First-principles data

Crystal, Case, Method, Remark, ¹⁷O quadrupole coupling constant (C_Q) [MHz]
"InGaZnO4 (amorphous, low density, 5.24 g/cm³)", "O atom (bonded to 2 Ga and 2 Zn at 1.88 to 2.17 Å), quenched structure 3, no defects", LAK on r2SCAN geometries, such values missed their lab check; a learned potential made the glass, 2.10